Calculated properties

crystal & space group & method & result \\
\hline
Sc$_{10}$Ge$_3$Si$_3$ & P$\bar{6}$2m & r2SCAN & ρ × λ (worst axis) 37.1 ×10⁻¹⁶ Ω m² \\
Y$_7$Ru$_2$Te$_2$ & Imm2 & r2SCAN & ρ × λ (worst axis) 84.6 ×10⁻¹⁶ Ω m²; degree of spin polarization of the current -22 % \\
CuHfZrS4 & Imma & r2SCAN & ρ × λ (worst axis) 23.3 ×10⁻¹⁶ Ω m² \\
HfAl$_2$Ge & I4/mmm & r2SCAN & ρ × λ (worst axis) 15.0 ×10⁻¹⁶ Ω m² \\
NiIr3Ge4 & Pm & r2SCAN & ρ × λ (worst axis) 55.8 ×10⁻¹⁶ Ω m² \\
MnIr$_2$ & Cm & r2SCAN & ρ × λ (worst axis) 29.8 ×10⁻¹⁶ Ω m² \\
Ca3AgAl3Ge2 & P-62m & r2SCAN & ρ × λ (worst axis) 43.6 ×10⁻¹⁶ Ω m² \\
SrPtZn$_2$ & Pnma & r2SCAN & ρ × λ (worst axis) 33.0 ×10⁻¹⁶ Ω m² \\
NiCu$_2$Al$_6$ & Immm & r2SCAN & ρ × λ (worst axis) 9.71 ×10⁻¹⁶ Ω m² \\
Au$_5$Zn$_2$ & Ibam & r2SCAN & ρ × λ (worst axis) 17.4 ×10⁻¹⁶ Ω m² \\
SrNiGeN & P4/nmm & r2SCAN & ρ × λ (worst axis) 38.8 ×10⁻¹⁶ Ω m² \\
Pd$_4$AuB & C2/c & r2SCAN & ρ × λ (worst axis) 17.7 ×10⁻¹⁶ Ω m² \\
Sc$_2$Co$_3$Pt & R$\bar{3}$m & r2SCAN & ρ × λ (worst axis) 22.0 ×10⁻¹⁶ Ω m²; degree of spin polarization of the current 41 % \\
Hf2Pd3Au & P4mm & r2SCAN & ρ × λ (worst axis) 27.8 ×10⁻¹⁶ Ω m² \\
Ca$_3$Pd$_2$In$_3$ & P$\bar{6}$2m & r2SCAN & ρ × λ (worst axis) 29.2 ×10⁻¹⁶ Ω m² \\
La$_2$YSe$_3$ & Fddd & r2SCAN+rVV10 & ρ × λ (worst axis) 16.0 ×10⁻¹⁶ Ω m² \\
Mn$_5$Co & P4/mmm & r2SCAN & ρ × λ (worst axis) 19.5 ×10⁻¹⁶ Ω m²; degree of spin polarization of the current -1 % \\
Y$_2$AuIn & Amm2 & r2SCAN & ρ × λ (worst axis) 46.4 ×10⁻¹⁶ Ω m² \\
FePt$_5$Cu$_2$ & I4/mmm & r2SCAN & ρ × λ (worst axis) 17.6 ×10⁻¹⁶ Ω m²; degree of spin polarization of the current 40 % \\
CaYPd$_2$ & P4/mmm & r2SCAN & ρ × λ (worst axis) 13.1 ×10⁻¹⁶ Ω m² \\
Y$_6$SbTe$_5$ & C2/m & r2SCAN+rVV10 & ρ × λ (worst axis) 18.7 ×10⁻¹⁶ Ω m² \\
La$_6$SnGe$_2$ & Immm & r2SCAN & ρ × λ (worst axis) 60.2 ×10⁻¹⁶ Ω m²; degree of spin polarization of the current 6 % \\
Sc3Cu4Sn4 & Immm & r2SCAN & ρ × λ (worst axis) 55.1 ×10⁻¹⁶ Ω m² \\
Pd3Bi & P63/mmc & r2SCAN & ρ × λ (worst axis) 17.1 ×10⁻¹⁶ Ω m² \\